DFT results

r2SCAN+rVV10 run on orthorhombic SrZrO3 (001) grown on cubic InP (110) finished: work of separation (WoS) = 1.27 J/m², shortest interatomic distance across the interface = 2.15 Å, interfacial dipole shift = -1.77 eV
r2SCAN+rVV10 run on monoclinic TaSe3 (001) grown on orthorhombic NiSi (001) finished: work of separation (WoS) = 1.16 J/m², shortest interatomic distance across the interface = 2.39 Å, work function of the film minus that of the substrate = 1.02 eV
r2SCAN+rVV10 run on B2 TbMg (100) grown on tetragonal CrO2 (110) finished: work of separation (WoS) = 5.45 J/m², shortest interatomic distance across the interface = 2.11 Å, work function of the film minus that of the substrate = -3.18 eV
r2SCAN+rVV10 run on trigonal BeF2 (10-10) grown on rock-salt KI (110) finished: work of separation (WoS) = 0.532 J/m², shortest interatomic distance across the interface = 2.46 Å, interfacial dipole shift = 1.40 eV
r2SCAN+rVV10 run on CsCl-type LiTl (111) grown on fcc Cu (111), lattice match 2 finished: work of separation (WoS) = 1.99 J/m², shortest interatomic distance across the interface = 2.49 Å, work function of the film minus that of the substrate = -1.77 eV
r2SCAN+rVV10 run on cubic SrTl (111) grown on wurtzite-derived Zn2PN3 (100) (remark: this method failed a lab check: work of separation) finished: work of separation (WoS) = 1.49 J/m²
r2SCAN+rVV10 run on rhombohedral RbLuSe2 (0001) grown on hexagonal MoTe2 (0001) finished: work of separation (WoS) = 0.268 J/m², shortest interatomic distance across the interface = 3.62 Å, interfacial dipole shift = -2.64 eV
r2SCAN+rVV10 run on anti-PbCl2-type Cs2S (100) grown on cubic GaP (100) finished: work of separation (WoS) = 0.705 J/m², shortest interatomic distance across the interface = 2.27 Å, interfacial dipole shift = -2.85 eV